At the r2SCAN level, trigonal Cu5 Ni4 Sn3 (P3m1) shows a DOS within ~0.4 eV of EF of 0.445 states/eV per atom.
According to PET-MAD-S 1.6 (machine-learned potential), InSbTe3 (Cmm2) (remark: doubtful: it includes the strain energy of another functional's geometry) has an energy relative to the Cmc21 ordering of 4.886 meV per atom.
At the r2SCAN+D3(BJ) level, rhombohedral I2 La2 Pb1 (R-3m) (+1% biaxial strain in the (001) plane, other dimensions held) shows an effective mass of electrons of 0.45 mₑ.
At the B1WC level, monoclinic C18H8N4O2 (C2/m) (at 6 GPa) shows a theoretical electronic band gap of 2.28 eV.